Calculated properties

crystal; symmetry; system; method; result
InGa2PSb2; P3m1, No. 156; -; DFT (LDA); density of states within about 0.4 eV of the Fermi level 0.110 states/eV per atom
Fe2CoNi; P4/mmm; Li substituting for Ni, 12.5% Li; DFT (LDA); "lattice constant a 2.845 Å; lattice constant c 5.225 Å; mean distance from the doped site to its 14 nearest neighbours 2.553 Å; change in volume per atom -0.105 %"